Calculated properties

bulk Janus 2H-MoSSe / HSE06@PBE / calculated E_g (direct): 2.001 eV